First-principles data

Crystal, System, Method, Least positive Hirshfeld charge on one O atom [e], Most positive Hirshfeld charge on one O atom [e], Hirshfeld charge on the CH group [e], Lowest Hirshfeld spin population on one O atom, Highest Hirshfeld spin population on one O atom, Hirshfeld spin population on the CH group
gaseous O2CH, name: the neutral radical of the formato ligand, ωB97X-D3(BJ), -0.24, -0.07, 0.31, 0.07, 0.72, 0.21